Simulation summary

Q: What does PBEsol give for TcGe2 (I4/mmm)?
A: The V/N is 14.5 Å³ per atom.

Q: What does r2SCAN give for AgAuZn2 (I-4m2)?
A: The K_0 is 121 GPa.